Computed values

Within BLYP, Co$_4$SrBaO$_8$ (P$\bar{3}$) is found to have a net magnetic moment of 0.00 μB/atom.